First-principles data

Crystal; Space group; Functional; Bulk elastic modulus [GPa]
AgRhS2; R3m; r2SCAN+rVV10; 105
LaC9; C2/m; r2SCAN+rVV10; 112
orthorhombic CBTS; C2221; r2SCAN; 33
triclinic SnGe9; P-1; r2SCAN+rVV10; 69
monoclinic Li4GaAl3O8; C2; r2SCAN; 99
CuMgZnInTe4; I-4; r2SCAN+rVV10; 48
rhombohedral trithiazyl trifluoride; R-3; r2SCAN+rVV10; 14
orthorhombic Mn2Co3Ni; Cmmm; r2SCAN; 169
tetragonal Ta3Nb2C5; I4/mmm; r2SCAN; 329
trigonal YAlTe; P-3m1; r2SCAN; 26
Hf2Pd4Pt9; P63/mcm; r2SCAN; 235
orthorhombic Y3Th5Co5Si9; Amm2; r2SCAN; 93
triclinic Zn8FeGa3O9N3; P1; r2SCAN; 155
monoclinic Mg4BeGa6Al4Te20; C2; r2SCAN; 32
triclinic NaMnW2O8; P-1; r2SCAN; 38
Cu6GeMoS8; F-43m; r2SCAN; 86
Ca3PbTi4O12; R-3; r2SCAN; 54
Hf3CuC2; P63/mmc; r2SCAN; 169
tetragonal ReAu3AlSi; P4/nmm; r2SCAN; 178
tetragonal PtTi15O32; I-4m2; r2SCAN+U; 194
orthorhombic AlTiSbO6; Pnc2; r2SCAN; 228
triclinic Ca4ReN4; P-1; r2SCAN; 93
orthorhombic MgBeF4; Cmcm; PBEsol; 55
NdMg2SbO6; R-3; r2SCAN; 140